molybdenum iron boride (Immm) was studied in DFT (r2SCAN), where its shear modulus equals 186 GPa and its Young's modulus equals 459 GPa.